First-principles data

gaseous SiF2(OH), name: difluoro(hydroxo)silicon by ωB97M-V without VV10//ωB97X-D3(BJ) → molecular dipole moment 2.39 D
gaseous ReCl2, name: rhenium dichloride by ωB97M-V//ωB97X-D3(BJ) → weight of Re-centered 5d orbitals in the vertical-ionization hole orbital 52 %, weight of Cl-centered 3p orbitals in the vertical-ionization hole orbital 47 %, √⟨r²⟩ of the orbital emptied upon vertical ionization 1.9 Å
CF2 on the hydroxylated (001) facet of monoclinic-phase HfO2 bearing 7.6 bridging OH nm⁻², undissociated, 0.95 molecules/nm² by HSE06-D3//r²SCAN+rVV10 (remark: not checked against measurements; at best metastable, as a reacted form is lower in r2SCAN+rVV10) → adsorbate binding energy Eb (more negative = stronger binding) -1.50 eV
CH2NH2* → CHNH2* + H* on Hf/N-terminated HfN(100) by RPBE//rev-vdW-DF2 (remark: not checked against measurements; the program warned about an electronic state) → reaction energy at infinite separation of the adsorbed species 1.12 eV
Ti-terminated rock-salt TiN(111) / MnP-type NiSi(010) junction, bottom-to-top order, 15:4 surface-cell match, maximum strain 3%, 6° twist between close-packed rows of successive crystals by DFT (r2SCAN) (remark: this method missed its lab check; an idealized interface) → interfacial work of adhesion between the TiN underlayer and the NiSi overlayer 4.16 J m⁻²
Si0.5Ge0.5(100)-(2×1), with one H on each dimer atom, etch step (*Si)GeH3 → *SiH + GeH2(g) (GeH2 leaving; once the site has reacted with 2 H2), at the Ge that starts bonded to H at 1.53, H at 1.53, H at 1.54 and Si at 2.39 Å, whose 1.53 Å bond breaks, whose 2.39 Å bond breaks, 1.22 nm² cell by HSE06-D3(BJ)//r²SCAN+rVV10 with a ωB97M-V cluster correction (remark: r2SCAN+rVV10 missed its lab check on barriers; a lower path may exist; one random arrangement of the alloy; the products lie above the transition state; the saddle covers only part of the step) → reaction barrier height 1.43 eV, ΔE_overall (maximum of later-state minus earlier-state energy, incl. desorption) 1.90 eV
bare (111) face of copper, reaction HfCp(NMe2)3 → Hf(C5H5)(NMe2)2* + NMe2* (HfCp(NMe2)3 = (cyclopentadienyl)tris(dimethylamido)hafnium) at a full inhibitor layer of methanesulfonic acid (bound by MeSO3H → CH3SO3* + ½ H2; 5.4 per nm²), less one molecule per cell,, surface cell area 1.48 nm² by r²SCAN+rVV10 (remark: not checked against measurements; an unconfirmed saddle; the inhibitors move aside, over an unknown barrier; the reference layer relaxed to a lower form) → ETS − E(separated reactants) 0.89 eV, activation barrier relative to the adsorbed state 1.75 eV, inhibitor-induced shift in transition-state energy (inhibited minus uninhibited surface, each at its best site) 1.66 eV
AlN(0001) with NH3 on one quarter of the topmost Al atoms and NH2 on all the others, band of the rock of NH2 bonded to Al (the 3rd highest in wavenumber of 3 such; 2 modes per cell), 1.0 nm² surface cell by DFT-PBEsol (remark: not checked against measurements; the slab has an unscreened polarization field) → IR intensity per cell with the field normal to the surface 0.0 km/mol
hexagonal Y2RhSi3 in P63/mmc, crystal structure from r2SCAN by PBEsol + Boltzmann transport with a constant relaxation time (remark: the same calculation in r2SCAN missed its lab check on Hall coefficients for a constant mean free path) → ordinary RH at 295 K (H ∥ a, low-field limit, negative if electron-like) 3.90 ×10⁻¹⁰ m³/C, low-field ordinary Hall coefficient RH at 295 K for B ∥ c 29.4 ×10⁻¹⁰ m³/C, low-field ordinary Hall constant at 295 K, averaged over field directions (positive if hole-like) 12.4 ×10⁻¹⁰ m³/C
SiF2 on clean NiSi(010) (Pnma setting, b the shortest axis), undissociated, 0.89 molecules/nm² by rev-vdW-DF2 (remark: not checked against measurements; the thin slab distorts; the surface is metastable, as it has a lower form; at best metastable, as a reacted form is lower in r2SCAN+rVV10) → adsorbate binding energy Eb (more negative = stronger binding) -2.21 eV
hydroxylated (0001) surface of α-Al2O3 with a bridging OH density of 15.3 nm⁻², C atom (in C13H17HfO; bonded to 3 C) of the adsorbed product of the step O-H* + Hf(MeCp)2Me(OMe) → O-Hf(MeCp)2(OMe)* + CH4, adsorbate coverage of 0.73 per nm² by r²SCAN ΔSCF on r²SCAN+rVV10 geometries (remark: its lab check passed, but had no case like this; the product may have lower forms) → EB(C 1s) (adsorbate-free surface E_vac = 0, calibrated to one experimental line) 287.28 eV
Rh(acac) adsorbed on Rh(211), acac: acetylacetonate by rev-vdW-DF2 (remark: this method missed its lab check) → formation energy relative to Rh(s), CH4(g), H2O(g) and H2(g) 3.99 eV
reaction Ru(chd)(CO)3* + O* → Ru(cyclo[CH2CHCHCHCHCH])(CO)3* + OH* on Ru(10-11), chd: 1,3-cyclohexadiene by harmonic transition-state theory on r²SCAN+rVV10//rev-vdW-DF2 (remark: the same calculation in rev-vdW-DF2 missed its lab check on barriers; a lower path, on which other bonds change too, may exist) → log10 of the site-normalized forward rate constant in s⁻¹ at unit coverages, 200 °C -2.6, log10 of the site-normalized forward rate constant in s⁻¹ at unit coverages, 300 °C 0.1, log10 of the site-normalized forward rate constant in s⁻¹ at unit coverages, 400 °C 2.0, log10 of the reverse rate constant in s⁻¹ at 300 °C, per site at unit coverages 0.2
reaction [Si(C2H4NO2)(OH)5]²⁻ + C2H5NO2 ⇌ [Si(C2H4NO2)2(OH)4]²⁻ + H2O in aqueous solution, ligand, in any protonation state: glycinate by ωB97M-V/SMD//B3LYP-D4 with 12 explicit outer waters (remark: not checked against measurements, and ωB97M-V/SMD's mean absolute error on binding constants is 1.8 log units) → log10 equilibrium constant (25 °C) -0.9, standard reaction Gibbs energy at 25 °C 5.4 kJ mol⁻¹
atomic Cl adsorbed on amorphous Si3N4 with 4.3 F and 4.3 NH per nm², 0.86 adsorbates per nm² by HSE06-D3//r²SCAN+rVV10 (remark: not checked against measurements; one small patch, and a learned potential made the glass; the surface is metastable, as it has a lower form; a bond of the surface opens) → adsorbate binding energy Eb (more negative = stronger binding) -1.90 eV, adsorption energy with respect to 1/2 Cl2(g) -0.59 eV
the (100) surface of non-polar orthorhombic (Pbcn) ZrO2, with water at a chemical potential of -1.5 eV from a free molecule's energy at 0 K, lowest termination found by r²SCAN+rVV10 (remark: this method missed its lab check; the Pbcn crystal isn't quite a minimum) → surface energy 1.51 J/m²
bare (110) face of molybdenum, reaction Mo(NtBu)2(NMe2)2 → Mo(NtBu)2(NMe2)* + NMe2* (Mo(NtBu)2(NMe2)2 = bis(tert-butylimido)bis(dimethylamido)molybdenum) at a full inhibitor layer of trimethoxy(propyl)silane (bound by Si(nPr)(OMe)3 → SiC5H13O2* + CH2O* + ½ H2; 2.0 per nm²), less one molecule per cell,, surface cell area 1.54 nm², p = 10 Pa by transition-state theory on optB88-vdW//r²SCAN+rVV10 (remark: not checked against measurements; from a constrained structure, not a true saddle; the inhibitors move aside, over an unknown barrier; the top may be a constrained point on the way into the layer; with estimated vibrations) → log₁₀ of the net reaction rate per surface site (s⁻¹) at 150 °C, side reactions ignored -19.0, log₁₀ of the net reaction rate per surface site (s⁻¹) at 250 °C, side reactions ignored -16.2, log₁₀ of the net reaction rate per surface site (s⁻¹) at 350 °C, side reactions ignored -14.5
gaseous AsHF2⁻, doublet, anion of: difluoroarsine by ωB97X-D3(BJ) → ω_harm (mode 1 of 6, numbered by increasing wavenumber) 100 cm⁻¹, ω_harm (mode 2 of 6, numbered by increasing wavenumber) 220 cm⁻¹, ω_harm (mode 3 of 6, numbered by increasing wavenumber) 374 cm⁻¹, ω_harm (mode 4 of 6, numbered by increasing wavenumber) 415 cm⁻¹, ω_harm (mode 5 of 6, numbered by increasing wavenumber) 988 cm⁻¹, ω_harm (mode 6 of 6, numbered by increasing wavenumber) 2183 cm⁻¹
InGaZnO4 in P2/m, interstitial F, Ga and Zn ordered in rows, charge +2, spin 3/2, about Cs symmetry, nucleus: O with 1 Ga at 1.90 Å and 2 Zn at 2.03 Å, with the most spin by hybrid DFT (HSE06) → ¹⁷O HFC principal value Aii (lowest in magnitude) 15.3 MHz, intermediate-magnitude principal value of the ¹⁷O hyperfine tensor 15.4 MHz, principal component of A(¹⁷O) with the largest absolute value -84.0 MHz, core-polarization contribution to the ¹⁷O isotropic hyperfine coupling constant 28.6 MHz
amorphous In-Ga-Zn-O (In:Ga:Zn = 2:2:1), Ga atom (bonded to 4 O at 1.81 to 1.88 Å) (the lower in coupling of 2 such), quenched, defect-free, sample ID 6 by LAK on r²SCAN geometries (remark: such values missed their lab check; a learned potential made the glass) → quadrupole interaction constant C_Q of the ⁷¹Ga nucleus -16.7 MHz
solid Si2Br6, molecular crystal, space group C2/m, 1 formula unit per primitive cell by r²SCAN+rVV10//rev-vdW-DF2 (remark: the same calculation in rev-vdW-DF2 missed its lab check on differences between like compounds; melting and decomposition are ignored) → log10 VP (Pa, 25 °C) 0.8, log10 VP (Pa, 75 °C) 2.8, log10 VP (Pa, 125 °C) 4.2, T_sub(P_vap = 1 Torr) 329 K
one Sn atom on free-standing monolayer 1H-WS2 with one W vacancy by RPBE on r²SCAN+rVV10 geometries (remark: not checked against measurements; a trap on the path costs more to leave; leaving the opening costs more) → through-sheet diffusion barrier from where the atom lands 1.18 eV
La on Hf's site in a stack of amorphous HfO2 between Pt(111) electrodes, 2.6 Å from the electrode surface plane at interface 1, coordinated by 6 O, 9.9×10¹³ cm⁻² by DFT-PBEsol (remark: one site in one model; includes another atom's leaving its site) → Bader electrons gained by the electrode from the defect -0.52, atoms-in-molecules (AIM) net charge on the lanthanum atom 2.02 e
formation of the MoCl(CO)2⁺/Cl⁻ ion pair in electron collisions with free MoCl2(CO)2 molecules by ωB97M-V//ωB97X-D3(BJ) (remark: not checked against measurements; a ground state's spin is unsure) → thermodynamic threshold (T = 0 K) 8.19 eV
homogeneous gas reaction WOF4 + BH3 → WH(BH2O)F4 (addition route) by r²SCAN-D4//ωB97X-D3(BJ) (remark: not checked against measurements) → singlet TS enthalpy at 298 K with respect to the isolated reactants (step 1 of 2) -10.6 kJ mol⁻¹
triclinic HfZrO4 in P-1, Ta at an interstitial site, chemically ordered alloy by hybrid DFT (HSE06) → nearest-neighbor Ta-O distance (charge state +5) 1.89 Å, nearest-neighbor Ta-O distance (charge state +4) 1.95 Å, nearest-neighbor Ta-O distance (charge state +3) 2.02 Å, nearest-neighbor Ta-O distance (charge state +2) 2.07 Å, nearest-neighbor Ta-O distance (charge state +1) 2.07 Å
the gas-phase reaction SiH3(NiPr2) + HF → SiH3F + HNiPr2 by ωB97M(2)//PBE0-D3(BJ) (remark: not checked against measurements) → ΔH(298 K) of reaction -86.8 kJ mol⁻¹
amorphous SiO2 with 4.1 OH per nm², reaction O-H* + Hf(OtBu)4 → O-Hf(OtBu)3* + tBuOH (Hf(OtBu)4 = tetrakis(tert-butoxo)hafnium) at a full inhibitor layer of trimethoxy(propyl)silane (bound by Si(nPr)(OMe)3 + H* → SiC5H13O2* + CH4O; 2.8 per nm²), less one molecule per cell,, 1.45 nm² cell by r²SCAN+rVV10 (remark: one patch of a glass that a learned potential made; the slab has a lower form) → shortest of 4 reacting H–O distances in the TS geometry 1.09 Å, largest of 4 reacting H–O interatomic distances at the saddle point 1.36 Å, shorter forming-or-breaking Hf-O distance at the TS 2.15 Å, longer reacting Hf–O bond distance at the saddle point 2.73 Å
tetragonal CuAl2 in I4/mcm, carbon atoms inserted at random interstitial positions, 2.9 for every 100 atomic sites of the perfect crystal by DFT-PBEsol → RMS atomic displacement from lattice sites 0.08 Å, largest principal strain against the perfect crystal at equal volume (in any cell, uncertain by up to 2 points) 0.5 %, average number of aluminum atoms coordinating an interstitial 4.1
SiO2/Si(001), Si dangling bond (backed by three Si, a model of the Pb1 centre) near the interface, 0.7 Å deep in Si, measured from interface 2 by hybrid DFT (HSE06) (remark: one site in one model; one charge is only metastable; this method failed its lab check) → E − Ev of Si for the vertical +1 → 0 transition 0.15 eV, lattice relaxation energy following the vertical +1 → 0 transition 0.29 eV, configuration coordinate displacement ΔQ for the +1/0 transition 2.4 amu^½ Å
C54 TiSi2 in Fddd, Ga on Ti's site by DFT-PBEsol (remark: not checked against measurements) → change in defect formation energy at -1.5% volumetric strain under hydrostatic deformation 40 meV, change in defect formation energy at +1.5% volumetric strain under hydrostatic deformation -43 meV, ΔEf at -2% biaxial strain in the (001) plane -50 meV, ΔEf at +2% biaxial strain in the (001) plane -58 meV, formation energy change ΔE_form (uniaxial stress ∥ [100], -1% strain) -28 meV, formation energy change ΔE_form (uniaxial stress ∥ [100], +1% strain) 16 meV
amorphous In-Zn oxide (In:Zn = 1:3), Zn atom (bonded to 4 O; 3.00 Å from the defect) at an O vacancy holding one H (charge +1; as H on metal; the missing O was bonded to 2 In and 2 Zn; nearest metals Zn at 1.8 Å, In at 2.2 Å, In at 2.4 Å, Zn at 2.6 Å and Zn at 3.0 Å) by HSE06 on r²SCAN geometries (remark: such values missed their lab check; a learned potential made the glass) → C_Q(⁶⁷Zn) 23.5 MHz